Calculated properties

- Ca<sub>2</sub>NbWO<sub>6</sub> [P4/m], at 8 gigapascals: DFT-PBE electronic density of states near the Fermi level (within about 0.2 eV) 0.292 states/eV per atom
- ZnTe [P6<sub>3</sub>/mmc], fixed MnTe cell: DFT-PBE electronic density of states near the Fermi level (within about 0.2 eV) 0.275 states/eV per atom, average Fermi velocity 5.026 10⁵ m/s
- Ba<sub>2</sub>RuTaO<sub>6</sub> [P4/mmm]: DFT-PBEsol electronic density of states near the Fermi level (within about 0.2 eV) 0.311 states/eV per atom, DOS spin polarization near E<sub>F</sub> -25.67 %, modulus of rigidity (Hill average) 99.19 GPa, Young's modulus E in the Hill approximation 252.1 GPa, c<sub>11</sub> 336.1 GPa, c<sub>12</sub> 130.5 GPa
- LaAu3SiAl [P2/m], -4.5% uniaxial strain along [100]: optB88-vdW electronic density of states near the Fermi level (within about 0.2 eV) 0.384 states/eV per atom, strain energy 15.28 meV atom⁻¹, uniaxial stress (+ tensile, − compressive) -5.602 GPa
- Ba<sub>3</sub>Cd<sub>2</sub>Bi<sub>3</sub> [P-4m2]: DFT-PBE electronic density of states near the Fermi level (within about 0.2 eV) 0.363 states/eV per atom
- Co2Ni2GeSi3 [Pm], -1.5% biaxial strain in the (001) plane: DFT-PBEsol electronic density of states near the Fermi level (within about 0.2 eV) 0.384 states/eV per atom
- Fe3Al [Fm-3m], at 2.5 GPa: WC (remark: doubtful: the average over energy may be far from the value at the Fermi level itself, and can even change the other way) electronic density of states near the Fermi level (within about 0.2 eV) 0.918 states/eV per atom, DOS spin polarization near E<sub>F</sub> -25.37 %
- MoReS<sub>3</sub>Se [P3m1], ε_[1-100] = +3%, uniaxial: DFT-r2SCAN electronic density of states near the Fermi level (within about 0.2 eV) 0.485 states/eV per atom
- Ti<sub>4</sub>Al<sub>2</sub>CN [P-3m1]: DFT-r2SCAN electronic density of states near the Fermi level (within about 0.2 eV) 0.443 states/eV per atom
- trigonal As2Cl2SbV [P3m1]: PBE+D3(BJ) electronic density of states near the Fermi level (within about 0.2 eV) 0.488 states/eV per atom, DOS spin polarization near E<sub>F</sub> -27.18 %, maximum local spin moment 0.600 μB
- Mg<sub>2</sub>Pb [Fm-3m]: revPBE+D3(BJ) (remark: doubtful) electronic density of states near the Fermi level (within about 0.2 eV) 0.078 states/eV per atom
- ZrN [P6<sub>3</sub>/mmc], ε_[0001] = +1%, uniaxial: PBEsol+SOC electronic density of states near the Fermi level (within about 0.2 eV) 0.403 states/eV per atom, average Fermi velocity 4.499 10⁵ m/s
- SiSn [Cm], ε_[010] = +1.5%, uniaxial: DFT-r2SCAN electronic density of states near the Fermi level (within about 0.2 eV) 0.032 states/eV per atom, strain energy 1.927 meV atom⁻¹, uniaxial stress (+ tensile, − compressive) 1.530 GPa
- CaLaTi<sub>2</sub>O<sub>6</sub> [Fm-3m], at 1.5 gigapascals: PBE+U+SOC electronic density of states near the Fermi level (within about 0.2 eV) 0.298 states/eV per atom
- Co<sub>2</sub>PdNi [R-3m], (0001)-plane biaxial strain: -3%: DFT-PBEsol electronic density of states near the Fermi level (within about 0.2 eV) 1.114 states/eV per atom, DOS spin polarization near E<sub>F</sub> -61.48 %, maximum local spin moment 1.718 μB, strain energy 34.19 meV atom⁻¹, ⟨σ<sub>∥</sub>⟩ (tension positive) -16.98 GPa
- AgIn [R-3m]: DFT-PBEsol electronic density of states near the Fermi level (within about 0.2 eV) 0.368 states/eV per atom
- Ni<sub>5</sub>Au<sub>3</sub> [I4/mmm], (110)-plane biaxial strain: -3%: DFT (LDA) electronic density of states near the Fermi level (within about 0.2 eV) 1.548 states/eV per atom, DOS spin polarization near E<sub>F</sub> -65.33 %, maximum local spin moment 0.527 μB
- TaNb<sub>3</sub>P<sub>4</sub> [Imm2]: DFT-r2SCAN electronic density of states near the Fermi level (within about 0.2 eV) 0.185 states/eV per atom
- tetragonal HfNbO6Sr2 [P4/mmm]: DFT-PBE electronic density of states near the Fermi level (within about 0.2 eV) 0.214 states/eV per atom
- alpha-WB [I4<sub>1</sub>/amd]: DFT (LDA) electronic density of states near the Fermi level (within about 0.2 eV) 0.303 states/eV per atom
- NbSi [Cmmm]: AM05 electronic density of states near the Fermi level (within about 0.2 eV) 0.511 states/eV per atom, average Fermi velocity 7.357 10⁵ m/s
- WN [P6<sub>3</sub>/mmc]: DFT-PBE electronic density of states near the Fermi level (within about 0.2 eV) 0.633 states/eV per atom, average Fermi velocity 4.657 10⁵ m/s, modulus of rigidity (Hill average) 109.0 GPa, Young's modulus E in the Hill approximation 297.5 GPa, VRH Poisson's ratio 0.364, polycrystalline longitudinal elastic wave velocity v<sub>l</sub> 5.635 km/s; vs expt.: WN (phase not stated): Young's modulus = 390 GPa (single crystal)
- YGa<sub>3</sub> [Pm-3m]: DFT-r2SCAN electronic density of states near the Fermi level (within about 0.2 eV) 0.413 states/eV per atom, modulus of rigidity (Hill average) 42.51 GPa, Young's modulus E in the Hill approximation 107.4 GPa, c<sub>11</sub> 136.0 GPa, c<sub>12</sub> 45.20 GPa, c<sub>44</sub> 40.69 GPa
- WTaTe<sub>4</sub>, 2D form, under an in-plane biaxial strain of -0.75%: RPBE electronic density of states near the Fermi level (within about 0.2 eV) 0.263 states/eV per atom